Simulation summary

formula & space group & case & theory & shortest distance between the two Rh atoms [Å] \\
\hline
orthorhombic Al$_{8}$RhNi$_{7}$ & No. 65 & mid pair & r2SCAN & 4.075 \\
triclinic RhAl$_{11}$O$_{18}$ & No. 2 & dopants far apart & HSE06 & 4.915 \\